Simulation summary

GeH3Cl (Cmc21)
functional: rev-vdW-DF2
average volume per atom: 15.9 A^3/atom

Na6O2ClBr (Cmmm)
functional: MACE-MPA-0 (machine-learned potential)
average volume per atom: 20.0 A^3/atom

MnSn2O2Cl2 (C2/m), parallel magnetic moments
functional: r²SCAN+rVV10
average volume per atom: 19.9 A^3/atom

KOsOBr4 (C2/m), -2.4% strain applied along the [001] axis
functional: r²SCAN+D3(BJ)
average volume per atom: 24.9 A^3/atom